Simulation summary

[r²SCAN+rVV10] amorphous Si3N4 with 4.3 NH2 and 4.3 NH per nm², etch step (*N)3Si(OH) + H2O(g) → (*N)2Si(OH)2 + *NH (H2O breaking the Si-N back bond, with a neighbouring group of the surface as the proton's relay), at the Si that starts bonded to O at 1.65, N at 1.73, N at 1.78 and N at 1.79 Å, whose 1.73 Å bond breaks, 1.16 nm² cell (remark: one patch of a glass that a learned potential made; one site of one small amorphous model; the surface is metastable, as it has a lower form): E_HOMO − E_vac of the slab before reaction = -4.58 eV, slab conduction band minimum (CBM) including surface states, relative to vacuum, before reaction = -0.79 eV
[r²SCAN+rVV10] hydroxylated α-cristobalite SiO2(101) (single silanols, 4.9 OH/nm²), reaction Ta-O-H* + SiH3(NiPr2) → Ta-O-SiH3* + HNiPr2 (next cycle's ligand exchange; following O-H* + TaCl5 → O-TaCl4* + HCl and then O-TaCl4* + H2O → O-TaCl3(OH)* + HCl and then O-TaCl3(OH)* + H2O → O-TaCl2(OH)2* + HCl and then O-TaCl2(OH)2* + H2O → O-TaCl(OH)3* + HCl and then O-TaCl(OH)3* + H2O → O-Ta(OH)4* + HCl; the grafted Ta is bonded to one O and one OH of the surface), 1.63 nm² supercell: E_HOMO − E_vac of the slab before the reaction step = -7.53 eV, lowest unoccupied orbital energy of the unreacted slab on the vacuum scale = -1.79 eV, E_HOMO (slab, vs. vacuum, after reaction, any gas product removed) = -7.65 eV, E_LUMO − E_vac of the slab after reaction, with any gaseous byproduct removed = -1.91 eV